Crystal; Case; Method; Remark; Result
amorphous ternary oxide containing indium and zinc in a mole ratio of 2 to 1; "O atom (bonded to 2 In and 2 Zn; 3.79 Å from the defect) at an O vacancy (charge 0; the missing O was bonded to 3 In and 1 Zn; nearest metals Zn at 1.8 Å, In at 1.8 Å, In at 2.5 Å, In at 2.7 Å and Zn at 3.8 Å)"; DFT-r2SCAN; "not checked against measurements; a learned potential made the glass; with the core hole its sign may differ"; "initial-state chemical shift of the O 1s binding energy from its mean in the defect-free film 0.01 eV; O 1s BE shift (initial state only, same atom, defective minus pristine) -0.01 eV"
amorphous phase of In-Ga-Zn-O with 2:3:1 cation stoichiometry; "O atom (bonded to 2 Ga and 1 Zn; 3.22 Å from the defect) at interstitial H (charge +1; as a hydroxyl; nearest metals Ga at 2.6 Å, In at 2.7 Å, In at 2.7 Å, Zn at 3.2 Å and Ga at 3.2 Å)"; DFT-r2SCAN; "not checked against measurements; a learned potential made the glass; includes a lasting rearrangement of the glass; without the cell's charged background, about 0.2 eV higher per unit of positive charge; with the core hole its sign may differ"; "initial-state chemical shift of the O 1s binding energy from its mean in the defect-free film 0.65 eV; O 1s BE shift (initial state only, same atom, defective minus pristine) 0.07 eV"
amorphous ternary oxide containing indium and zinc in a mole ratio of 1 to 2; "O atom (bonded to 3 In; 2.98 Å from the defect) at an O vacancy holding two H (charge +2; as one H on metal and a hydroxyl; the missing O was bonded to 2 In and 2 Zn; nearest metals Zn at 1.9 Å, In at 2.4 Å, Zn at 2.7 Å, In at 2.7 Å and Zn at 3.1 Å)"; DFT-r2SCAN; "not checked against measurements; a learned potential made the glass; without the cell's charged background, about 0.2 eV higher per unit of positive charge; with the core hole its sign may differ"; "initial-state chemical shift of the O 1s binding energy from its mean in the defect-free film -0.38 eV; O 1s BE shift (initial state only, same atom, defective minus pristine) 0.10 eV"
amorphous ternary oxide containing indium and gallium in a mole ratio of 3 to 1; "O atom (bonded to 3 In and 1 Ga; 2.72 Å from the defect) at an O vacancy holding one H (charge +1; as H on metal; the missing O was bonded to 3 In and 1 Ga; nearest metals Ga at 1.8 Å, In at 2.2 Å, In at 2.3 Å, In at 2.8 Å and Ga at 3.4 Å)"; DFT-r2SCAN; "not checked against measurements; a learned potential made the glass; without the cell's charged background, about 0.2 eV higher per unit of positive charge; with the core hole its sign may differ"; "initial-state chemical shift of the O 1s binding energy from its mean in the defect-free film -0.07 eV; O 1s BE shift (initial state only, same atom, defective minus pristine) 0.07 eV"
amorphous phase of In-Ga-Zn-O with 1:4:1 cation stoichiometry; "O atom (bonded to 1 In, 1 Ga and 1 Zn; 2.82 Å from the defect) at interstitial H (charge -1; as H on metal; nearest metals Zn at 1.7 Å, In at 1.8 Å, Ga at 2.8 Å, Ga at 2.9 Å and Ga at 3.4 Å)"; DFT-r2SCAN; "not checked against measurements; a learned potential made the glass; usually not the lowest form at this charge; without the cell's charged background, about 0.2 eV higher per unit of positive charge; with the core hole its sign may differ"; "initial-state chemical shift of the O 1s binding energy from its mean in the defect-free film -0.45 eV; O 1s BE shift (initial state only, same atom, defective minus pristine) -0.15 eV"
amorphous ternary oxide containing gallium and zinc in a mole ratio of 5 to 1; "O atom (bonded to 3 Ga; 2.73 Å from the defect) at an O vacancy holding one H (charge +1; as H on metal; the missing O was bonded to 3 Ga; nearest metals Ga at 1.8 Å, Ga at 1.8 Å, Ga at 2.0 Å, Zn at 2.9 Å and Ga at 3.0 Å)"; DFT-r2SCAN; "not checked against measurements; a learned potential made the glass; without the cell's charged background, about 0.2 eV higher per unit of positive charge; with the core hole its sign may differ"; "initial-state chemical shift of the O 1s binding energy from its mean in the defect-free film 0.26 eV; O 1s BE shift (initial state only, same atom, defective minus pristine) 0.05 eV"
amorphous form of Ga2O3; "O atom (bonded to 3 Ga; 3.85 Å from the defect) at an O vacancy holding one H (charge -1; as H on metal; the missing O was bonded to 3 Ga; nearest metals Ga at 1.7 Å, Ga at 1.7 Å, Ga at 2.0 Å, Ga at 3.3 Å and Ga at 3.3 Å)"; DFT-r2SCAN; "not checked against measurements; a learned potential made the glass; metals trap two of the electrons; without the cell's charged background, about 0.2 eV higher per unit of positive charge; with the core hole its sign may differ"; "initial-state chemical shift of the O 1s binding energy from its mean in the defect-free film 0.32 eV; O 1s BE shift (initial state only, same atom, defective minus pristine) -0.01 eV"
amorphous InGaZnO4 of low density (5.24 g/cm³); "O atom (bonded to 2 In, 1 Ga and 1 Zn; 3.38 Å from the defect) at an O vacancy (charge +2; the missing O was bonded to 1 In, 1 Ga and 1 Zn; nearest metals Ga at 2.4 Å, In at 2.5 Å, Zn at 2.6 Å, Ga at 2.8 Å and Zn at 3.3 Å)"; DFT-r2SCAN; "not checked against measurements; a learned potential made the glass; without the cell's charged background, about 0.2 eV higher per unit of positive charge; with the core hole its sign may differ"; "initial-state chemical shift of the O 1s binding energy from its mean in the defect-free film 0.16 eV; O 1s BE shift (initial state only, same atom, defective minus pristine) 0.20 eV"
amorphous ternary oxide containing indium and zinc in a mole ratio of 1 to 5; "O atom (bonded to 2 In and 1 Zn; 3.61 Å from the defect) at interstitial H (charge +1; as a hydroxyl; nearest metals Zn at 2.4 Å, Zn at 2.4 Å, Zn at 2.5 Å, Zn at 2.8 Å and Zn at 2.8 Å)"; DFT-r2SCAN; "not checked against measurements; a learned potential made the glass; without the cell's charged background, about 0.2 eV higher per unit of positive charge; with the core hole its sign may differ"; "initial-state chemical shift of the O 1s binding energy from its mean in the defect-free film -0.41 eV; O 1s BE shift (initial state only, same atom, defective minus pristine) -0.13 eV"
amorphous phase of In-Ga-Zn-O with 2:1:3 cation stoichiometry; "O atom (bonded to 2 In and 2 Zn; 2.64 Å from the defect) at an O vacancy holding one H (charge +1; as H on metal; the missing O was bonded to 3 In and 1 Zn; nearest metals In at 2.0 Å, In at 2.1 Å, Zn at 2.5 Å, In at 2.6 Å and Zn at 3.2 Å)"; DFT-r2SCAN; "not checked against measurements; a learned potential made the glass; without the cell's charged background, about 0.2 eV higher per unit of positive charge; with the core hole its sign may differ"; "initial-state chemical shift of the O 1s binding energy from its mean in the defect-free film 0.67 eV; O 1s BE shift (initial state only, same atom, defective minus pristine) 0.10 eV"
amorphous ternary oxide containing gallium and zinc in a mole ratio of 2 to 1; "O atom (bonded to 3 Ga; 2.57 Å from the defect) at an O vacancy with one H 3.6 Å away (charge -1; as H on metal; the missing O was bonded to 2 Ga and 1 Zn; the metals nearest to the vacant site are Ga at 1.5 Å, Ga at 1.6 Å, Zn at 2.1 Å, Ga at 3.2 Å and Ga at 3.2 Å)"; DFT-r2SCAN; "not checked against measurements; a learned potential made the glass; metals trap two of the electrons; includes a lasting rearrangement of the glass; without the cell's charged background, about 0.2 eV higher per unit of positive charge; with the core hole its sign may differ"; "initial-state chemical shift of the O 1s binding energy from its mean in the defect-free film 0.39 eV; O 1s BE shift (initial state only, same atom, defective minus pristine) -0.10 eV"
amorphous In-Zn oxide (In:Zn = 1:3); "O atom (bonded to 1 In and 3 Zn; 3.44 Å from the defect) at an O vacancy holding one H (charge +1; as H on metal; the missing O was bonded to 4 Zn; nearest metals Zn at 1.9 Å, Zn at 2.0 Å, Zn at 2.0 Å, Zn at 3.0 Å and Zn at 3.5 Å)"; DFT-r2SCAN; "not checked against measurements; a learned potential made the glass; without the cell's charged background, about 0.2 eV higher per unit of positive charge; with the core hole its sign may differ"; "initial-state chemical shift of the O 1s binding energy from its mean in the defect-free film -0.05 eV; O 1s BE shift (initial state only, same atom, defective minus pristine) 0.01 eV"
amorphous In-Ga-Zn oxide (In:Ga:Zn = 3:1:1); "O atom (bonded to 2 In and 1 Zn; 3.13 Å from the defect) at interstitial H (charge -1; as H on metal; nearest metals In at 1.9 Å, In at 1.9 Å, Ga at 3.2 Å, Ga at 3.3 Å and Ga at 3.3 Å)"; DFT-r2SCAN; "not checked against measurements; a learned potential made the glass; usually not the lowest form at this charge; without the cell's charged background, about 0.2 eV higher per unit of positive charge; with the core hole its sign may differ"; "initial-state chemical shift of the O 1s binding energy from its mean in the defect-free film -0.45 eV; O 1s BE shift (initial state only, same atom, defective minus pristine) -0.11 eV"
amorphous phase of In-Ga-Zn-O with 4:1:1 cation stoichiometry; "O atom (bonded to 2 In and 1 Ga; 2.90 Å from the defect) at an O vacancy holding one H (charge -1; as H on metal; the missing O was bonded to 3 In; nearest metals In at 1.4 Å, In at 2.2 Å, In at 2.6 Å, In at 3.6 Å and Ga at 3.8 Å)"; DFT-r2SCAN; "not checked against measurements; a learned potential made the glass; metals trap two of the electrons, and in HSE06 such forms are almost never as stable as charge +1; includes a lasting rearrangement of the glass; without the cell's charged background, about 0.2 eV higher per unit of positive charge; with the core hole its sign may differ"; "initial-state chemical shift of the O 1s binding energy from its mean in the defect-free film 0.53 eV; O 1s BE shift (initial state only, same atom, defective minus pristine) 0.18 eV"
amorphous phase of In-Ga-Zn-O with 1:3:6 cation stoichiometry; "O atom (bonded to 2 Ga and 1 Zn; 2.96 Å from the defect) at an O vacancy with one H 3.7 Å away (charge -1; as H on metal; the missing O was bonded to 1 Ga and 3 Zn; the metals nearest to the vacant site are Ga at 1.3 Å, Ga at 1.7 Å, Zn at 2.3 Å, Zn at 3.3 Å and Zn at 3.4 Å)"; DFT-r2SCAN; "not checked against measurements; a learned potential made the glass; metals trap two of the electrons, and in HSE06 such forms are almost never as stable as charge +1; without the cell's charged background, about 0.2 eV higher per unit of positive charge; with the core hole its sign may differ"; "initial-state chemical shift of the O 1s binding energy from its mean in the defect-free film -0.39 eV; O 1s BE shift (initial state only, same atom, defective minus pristine) -0.30 eV"
amorphous In-Zn oxide (In:Zn = 1:1); "O atom (bonded to 3 In and 1 Zn; 2.80 Å from the defect) at interstitial H (charge +1; as a hydroxyl; nearest metals Zn at 2.3 Å, Zn at 2.3 Å, Zn at 2.6 Å, In at 2.6 Å and In at 2.8 Å)"; DFT-r2SCAN; "not checked against measurements; a learned potential made the glass; without the cell's charged background, about 0.2 eV higher per unit of positive charge; with the core hole its sign may differ"; "initial-state chemical shift of the O 1s binding energy from its mean in the defect-free film 0.28 eV; O 1s BE shift (initial state only, same atom, defective minus pristine) 0.16 eV"
amorphous ternary oxide containing indium and gallium in a mole ratio of 1 to 2; "O atom (bonded to 3 Ga; 3.02 Å from the defect) at interstitial H (charge -1; as H on metal; nearest metals Ga at 1.7 Å, In at 1.9 Å, In at 2.4 Å, Ga at 2.9 Å and Ga at 3.4 Å)"; DFT-r2SCAN; "not checked against measurements; a learned potential made the glass; usually not the lowest form at this charge; without the cell's charged background, about 0.2 eV higher per unit of positive charge; with the core hole its sign may differ"; "initial-state chemical shift of the O 1s binding energy from its mean in the defect-free film -0.09 eV; O 1s BE shift (initial state only, same atom, defective minus pristine) -0.28 eV"
amorphous ternary oxide containing indium and gallium in a mole ratio of 2 to 1; "O atom (bonded to 4 In; to 3 In without the defect; 2.67 Å from the defect) at an O vacancy holding two H (charge 0; as two H on metals; the missing O was bonded to 2 In and 1 Ga; nearest metals Ga at 1.9 Å, In at 2.0 Å, In at 2.1 Å, In at 3.4 Å and In at 3.8 Å)"; DFT-r2SCAN; "not checked against measurements; a learned potential made the glass; the structure isn't a minimum in HSE06; includes a lasting rearrangement of the glass; with the core hole its sign may differ"; "initial-state chemical shift of the O 1s binding energy from its mean in the defect-free film -0.24 eV; O 1s BE shift (initial state only, same atom, defective minus pristine) 0.03 eV"
amorphous ternary oxide containing gallium and zinc in a mole ratio of 1 to 1; "O atom (bonded to 2 Ga and 1 Zn; 2.70 Å from the defect) at an O vacancy (charge 0; the missing O was bonded to 2 Ga and 1 Zn; nearest metals Zn at 1.4 Å, Ga at 1.7 Å, Ga at 3.0 Å, Ga at 3.1 Å and Ga at 3.4 Å)"; DFT-r2SCAN; "not checked against measurements; a learned potential made the glass; with the core hole its sign may differ"; "initial-state chemical shift of the O 1s binding energy from its mean in the defect-free film -0.44 eV; O 1s BE shift (initial state only, same atom, defective minus pristine) -0.12 eV"
amorphous phase of In-Ga-Zn-O with 3:2:1 cation stoichiometry; "O atom (bonded to 1 In and 2 Zn; 3.25 Å from the defect) at interstitial H (charge -1; as H on metal; nearest metals Ga at 1.6 Å, In at 2.3 Å, Zn at 2.7 Å, In at 2.8 Å and In at 3.3 Å)"; DFT-r2SCAN; "not checked against measurements; a learned potential made the glass; usually not the lowest form at this charge; without the cell's charged background, about 0.2 eV higher per unit of positive charge; with the core hole its sign may differ"; "initial-state chemical shift of the O 1s binding energy from its mean in the defect-free film -0.25 eV; O 1s BE shift (initial state only, same atom, defective minus pristine) 0.03 eV"
amorphous phase of In-Ga-Zn-O with 2:1:2 cation stoichiometry; O vacancy holding two H (charge 0); DFT-r2SCAN; "not checked against measurements; a learned potential made the glass; with the core hole its sign may differ; some sites include a lasting rearrangement of the glass"; "initial-state O 1s core-electron binding energy shift (ΔCEBE) from the same atoms in the defect-free host, averaged over O within 4 Å of the defect, mean of 7 sites sampled 0.02 eV; initial-state O 1s binding energy shift (averaged over O atoms within 4 Å of the defect, relative to the same atoms in the defect-free structure, minimum of 7 sites) -0.06 eV; initial-state ΔEB(O 1s) (mean for the defect's O neighbors within 4 Å, referenced to the same atoms in the defect-free cell, highest of 7 sites) 0.14 eV; site-to-site 1σ variation in the initial-state O 1s CLS for 7 sites, each an average over O within 4 Å of the defect, relative to the same atoms without the defect 0.08 eV"
amorphous ternary oxide containing indium and gallium in a mole ratio of 1 to 5; "O atom (bonded to 3 Ga; 2.23 Å from the defect) at an O vacancy holding one H (charge +1; as H on metal; the missing O was bonded to 1 In and 2 Ga; nearest metals Ga at 1.7 Å, In at 2.1 Å, Ga at 2.3 Å, Ga at 3.2 Å and Ga at 3.4 Å)"; DFT-r2SCAN; "not checked against measurements; a learned potential made the glass; without the cell's charged background, about 0.2 eV higher per unit of positive charge; with the core hole its sign may differ"; "initial-state chemical shift of the O 1s binding energy from its mean in the defect-free film 1.16 eV; O 1s BE shift (initial state only, same atom, defective minus pristine) 0.72 eV"
amorphous phase of In-Ga-Zn-O with 1:2:1 cation stoichiometry; "O atom (bonded to 2 In and 1 Ga; 2.99 Å from the defect) at an O vacancy holding one H (charge +1; as H on metal; the missing O was bonded to 1 In and 2 Ga; nearest metals Ga at 1.6 Å, Ga at 2.8 Å, In at 2.8 Å, In at 2.9 Å and Zn at 3.2 Å)"; DFT-r2SCAN; "not checked against measurements; a learned potential made the glass; without the cell's charged background, about 0.2 eV higher per unit of positive charge; with the core hole its sign may differ"; "initial-state chemical shift of the O 1s binding energy from its mean in the defect-free film 0.15 eV; O 1s BE shift (initial state only, same atom, defective minus pristine) -0.05 eV"
amorphous Ga-Zn oxide (Ga:Zn = 1:5); "O atom (bonded to 4 Zn; 3.43 Å from the defect) at an O vacancy holding two H (charge +2; as one H on metal and a hydroxyl; the missing O was bonded to 2 Ga and 1 Zn; nearest metals Ga at 1.7 Å, Zn at 2.0 Å, Ga at 2.9 Å, Zn at 3.0 Å and Ga at 3.3 Å)"; DFT-r2SCAN; "not checked against measurements; a learned potential made the glass; without the cell's charged background, about 0.2 eV higher per unit of positive charge; with the core hole its sign may differ"; "initial-state chemical shift of the O 1s binding energy from its mean in the defect-free film 0.39 eV; O 1s BE shift (initial state only, same atom, defective minus pristine) 0.45 eV"